Calculated properties

Within RPBE ΔSCF on r2SCAN+rVV10 geometries, a surface Rh atom (bonded to 9 Rh, and to C of the adsorbate; 0.1 Å above the adsorbate-free surface's top heavy atom; one of 2 alike) beside the adsorbed product of the step Cu(acac)2 → Cu(acac)* + acac* on uncovered (111) face of rhodium (coverage 1.01 per nm²) (remark: its lab check passed, but had no case like this; the product may have lower forms) is found to have a BE(Rh 3d5/2) relative to the Fermi edge with single-line experimental calibration of 306.96 eV and a Rh 3d5/2 core-level shift with respect to the substrate line of -0.26 eV.